First-principles data

Formula  Space group  Method  Cell parameter a [Å]  Lattice constant b [Å]  c [Å]  Angle between the a and c axes of the conventional cell [°]
Pt3Ni5Si8  Pm  PBE  5.334  3.468  11.64  90.07